{"formula": "splitting of SiClCH3* into co-products CH3* and SiCl* on the (111) face of copper", "xc": "harmonic transition-state theory on r²SCAN+rVV10//rev-vdW-DF2", "remark": "the same calculation in rev-vdW-DF2 missed its lab check on barriers", "log10 of the forward rate constant in s⁻¹ at 200 °C": -0.5, "log10 of the forward rate constant in s⁻¹ at 300 °C": 1.7, "log10 of the forward rate constant in s⁻¹ at 400 °C": 3.3, "base-10 logarithm of the per-site reverse rate constant in s⁻¹ at 300 °C and unit coverages": 7.8}
{"formula": "reaction Ir(acac)2* → Ir(acac)* + acac* on Al/Ir-terminated IrAl(110)", "case": "acac: acetylacetonate", "xc": "harmonic transition-state theory on RPBE//rev-vdW-DF2", "remark": "DFT didn't follow the whole path", "log10 of the forward rate constant in s⁻¹ at 200 °C": -0.3, "log10 of the forward rate constant in s⁻¹ at 300 °C": 2.3, "log10 of the forward rate constant in s⁻¹ at 400 °C": 4.1, "base-10 logarithm of the per-site reverse rate constant in s⁻¹ at 300 °C and unit coverages": -1.9}
{"formula": "reaction Ti(N(CH3)2)* → Ti* + N(CH3)2* on Si-terminated TiSi(210) (axes b < c < a)", "xc": "harmonic transition-state theory on r²SCAN+rVV10//rev-vdW-DF2", "remark": "the same calculation in rev-vdW-DF2 missed its lab check on barriers", "log10 of the forward rate constant in s⁻¹ at 200 °C": 0.5, "log10 of the forward rate constant in s⁻¹ at 300 °C": 2.7, "log10 of the forward rate constant in s⁻¹ at 400 °C": 4.3, "base-10 logarithm of the per-site reverse rate constant in s⁻¹ at 300 °C and unit coverages": 11.1}
{"formula": "CH3OH(ads) → CH3O(ads) + H(ads) on Ni-terminated δ-Ni2Si(100) (axes b < a < c)", "xc": "harmonic transition-state theory on optB88-vdW//rev-vdW-DF2", "remark": "the same calculation in rev-vdW-DF2 missed its lab check on barriers", "log10 of the forward rate constant in s⁻¹ at 200 °C": 4.7, "log10 of the forward rate constant in s⁻¹ at 300 °C": 6.0, "log10 of the forward rate constant in s⁻¹ at 400 °C": 7.0, "base-10 logarithm of the per-site reverse rate constant in s⁻¹ at 300 °C and unit coverages": 3.2, "log10 of the reaction probability per incident gas molecule at 300 °C": -3.0}